{"formula": "BaAg₂BSe₄", "sg": "I4̄2m, #121", "case": "(100) surface plane, 10.2-Å-thick slab", "xc": "HSE06", "E_vac − EF [eV]": 5.43}
{"formula": "Au2Ni3Sn2", "sg": "R-3m", "case": "(0001) surface, 13.5 Å film", "xc": "HSE06", "remark": "doubtful", "E_vac − EF [eV]": 4.68}
{"formula": "Fe₅Pt₄Pd", "sg": "P2/m, #10", "case": "(110) surface plane, 9.2-Å-thick slab", "xc": "r2SCAN", "remark": "doubtful: the cells may differ in a second way, such as a distortion that only some of them made, so their differences needn't come from the stated change", "E_vac − EF [eV]": 4.53}
{"formula": "RhCoCuAl₃", "sg": "Amm2, #38", "case": "(010) surface plane, 10.4-Å-thick slab", "xc": "MS-B86bl", "E_vac − EF [eV]": 4.72}
{"formula": "η-manganese(II) nitride", "sg": "I4/mmm, #139", "case": "(110) surface plane, 4.0-Å-thick slab", "xc": "r2SCAN", "remark": "not the ground state", "E_vac − EF [eV]": 3.74}
{"formula": "BaFe2Si2", "sg": "I4/mmm", "case": "(101) surface, 11.4 Å film", "xc": "HSE06", "E_vac − EF [eV]": 3.91}
{"formula": "Ta2Pt4Ni3", "case": "(001) film, about 8 Å thick (on the ordered crystal's own axes), with Pd for the outermost Ni", "xc": "r2SCAN", "E_vac − EF [eV]": 4.69}
{"formula": "Sc₂SiSe", "sg": "R3̄m, #166", "case": "(112̄0) surface plane, 11.3-Å-thick slab", "xc": "MS-B86bl", "E_vac − EF [eV]": 3.81}
{"formula": "Ca₂MgAu", "sg": "P4/mmm, #123", "case": "(110) surface plane, 7.6-Å-thick slab", "xc": "SG4", "E_vac − EF [eV]": 2.75}
{"formula": "ZrPdAg", "sg": "I4mm, #107", "case": "(100) surface plane, 8.7-Å-thick slab", "xc": "r2SCAN", "E_vac − EF [eV]": 3.95}
{"formula": "Y₂IrNi", "sg": "Fm3̄m, #225", "case": "(110) surface plane, 7.1-Å-thick slab", "xc": "r2SCAN", "E_vac − EF [eV]": 3.46}
{"formula": "Nb₂IrSi₂", "sg": "P4/mbm, #127", "case": "(100) surface plane, 12.2-Å-thick slab", "xc": "LDA", "E_vac − EF [eV]": 4.50}